Simulation summary

OH-terminated amorphous HfO2 (6.7 OH nm⁻²), reaction O-[C4H12NSi]* + MoCl5 → O-MoCl4* + [C4H12NSi]Cl at a full inhibitor layer of bis(dimethylamino)dimethylsilane (bound by SiMe2(NMe2)2 + H* → SiC4H12N* + C2H7N; 1.7 per nm²), less one molecule per cell,, 1.19 nm² supercell, gas pressure 10 Pa by transition-state theory on HSE06-D3(BJ)//r2SCAN+rVV10 (remark: not checked against measurements; its electronic state is in doubt; one patch of a glass that a learned potential made; with estimated vibrations) -> log10 of the site-normalized net reaction rate in s⁻¹ at 250 °C, with competing channels neglected 0.1, log10 of the site-normalized net reaction rate in s⁻¹ at 400 °C, with competing channels neglected -0.4, log10 of the site-normalized net reaction rate in s⁻¹ at 550 °C, with competing channels neglected -0.7